{"formula": "KRuF6", "sg": "R-3m", "xc": "r2SCAN", "theoretical energy gap [eV]": 2.27}